First-principles data

splitting of surface-bound N₂H₄ into surface-bound NH₂NH and one hydrogen adatom on iridium (111) precovered with methylcyclopentadienyl at an areal density of 1.2 nm⁻², periodic surface cell of 1.61 square nanometres
functional: rev-vdW-DF2
N–H distance in the transition state, breaking bond: 1.45 Å
magnitude of the TS imaginary frequency with the slab atoms held fixed: 1079 cm⁻¹
Q_ads^TS (Bader, net): 0.03 e
ZPVE correction to the forward barrier height: -0.20 eV

gas-phase reaction MoCp(allyl)(CO)2 + NH3 → MoCp(NH2)(CO)2 + propene
functional: ωB97M-V//PBE0-D3(BJ)
remark: not checked against measurements; the barrier from the reactants' complex may be much higher
enthalpy of activation, ΔH‡, at T = 298 K for a single step, with separated reactants as the zero of enthalpy: 128.2 kJ/mol
one-step Gibbs free energy barrier at 298 K and 1 bar relative to the separated reactants: 172 kJ/mol
one-step Gibbs free energy barrier at 500 K and 1 bar relative to the separated reactants: 202 kJ/mol
one-step Gibbs free energy barrier at 700 K and 1 bar relative to the separated reactants: 233 kJ/mol

Σ3 (111) symmetric tilt grain boundary about the [11̄0] axis in CsCl-type RuAl, with Cl substituting for Al, number of solute atoms per unit GB area = 3.24 nm⁻²
functional: LAK + Landauer transport
remark: the same calculation in r2SCAN missed its lab check on pure metals' clean boundaries; may not be converged; the boundary changed form in its last relaxation
solute-induced increase in specific grain boundary resistance: 0.1 fΩ m²
resistance-area product: 1.63 fΩ m²
electron reflection coefficient R (mean): 69.3 %
ballistic Landauer conductance per unit area: 0.4256 ×10¹⁵ S/m²

wurtzite-structure GaN containing 16.7 at.% calcium and 8.33 at.% tantalum relative to total cations, stress-free, Ga₃₆Ca₈Ta₄N₄₈ SQS supercell, one configuration
functional: LDA
remark: the same calculation in r2SCAN+rVV10 missed its lab check
electronic dielectric constant in the basal plane: 6.20
high-frequency dielectric constant parallel to the c axis: 6.32

dissociation of adsorbed CH₃OH into adsorbed CH₃O and H on Ru(0001) at an EtCp precoverage of 1.9 nm⁻², periodic surface cell of 1.59 square nanometres
functional: optB88-vdW//rev-vdW-DF2
remark: the same calculation in rev-vdW-DF2 missed its lab check on clean surfaces' barriers
activation energy from the adsorbed reactant: 0.65 eV
E_a,rev (from separately adsorbed products): 1.31 eV

the aqueous equilibrium [In(NH2OH)2(H2O)4]³⁺ + NH2OH ⇌ [In(NH2OH)3(H2O)3]³⁺ + H2O, ligand, in any protonation state: hydroxylamine
functional: ωB97M-V/SMD//B3LYP-D4 with 12 explicit outer waters plus a DLPNO-CCSD(T) correction found without them
remark: the same calculation in ωB97M-V/SMD missed its lab check; the method's mean absolute error on like measurements is 2.3 log units
log₁₀ K_bind (25 °C): 1.3

aqueous cleavage of the Ge-H bond of GeH(GeH3)2-H (a cluster model of germanium) by HO2⁻ (keeping its O-O bond), 3 added explicit waters, c(etchant) = 1 mol/L, direct no-adduct path instead of the lowest path located
functional: ωB97M-V/SMD//B3LYP-D4
remark: this method missed its lab check; ωB97M-V's barriers for Ge and SiGe are far above those from measured etch rates
ΔG‡(25 °C, largest rise from reactants or any earlier minimum): 134.2 kJ/mol

NiCl₂(101̄4) surface, reaction Ni* + 2 Cl* + pyridine(g) → Ni vacancy + NiCl2(py)(g) (py = pyridine) at a top Ni atom (originally bonded to 5 Cl), in-plane supercell area: 1.44 nm2
functional: rev-vdW-DF2//r2SCAN+rVV10
remark: not checked against measurements
energy change of the overall reaction per etched atom: 1.56 eV

the gas-phase dissociation HfMe(OMe) → Hf(OMe) + CH3
functional: B2GP-PLYP-D3(BJ)//ωB97X-D3(BJ)
remark: not checked against measurements
bond cleavage energy at 0 K: 2.92 eV

ZnInGaO4 (R3m), ordered model, (1 Zn + 3 In)-coordinated O site
functional: PBEsol
nearest-neighbor O–Zn distance: 1.97 Å
radial force constant of the shortest O–Zn pair: 5.4 eV/Å²
O-In bond length (3 nearest In atoms): 2.19 Å
O–In bond-stretching force constant (3 nearest In neighbours): 4.2 eV/Å²

bixbyite diindium trioxide, Ru atom occupying an In lattice site, charge +2, spin 3/2, on the In site with 6 O at a mean 2.18 Å, about S6 symmetry, nucleus: In with 6 O at 2.17 to 2.23 Å, 5.08 Å from the atom with the most spin, mean of 6 alike
functional: PBEsol on HSE06 geometries
quadrupolar coupling constant C_Q of ¹¹⁵In: 152 MHz
net spin within the atom's Voronoi cell: 0.000 electrons

aminated m-HfO₂(001) (3.8 μ-NH₂ nm⁻², 3.8 μ-OH nm⁻²), Hf atom (in C6H18HfN3; bonded to 3 N, and to N and 2 O of the surface) of the adsorbed product of the step N-H* + Hf(NMe2)4 → N-Hf(NMe2)3* + HNMe2, θ = 0.95 nm⁻²
functional: HSE06 ΔSCF on r2SCAN+rVV10 geometries
remark: its lab check passed, but had no case like this; the surface is metastable, as it has a lower form; its calibration, in a metal, may not carry over; the product may have lower forms; less sure for a transition metal in a compound
Hf 4f7/2 BE (vs. E_vac of the adsorbate-free surface, one-point calibration to experiment): 19.85 eV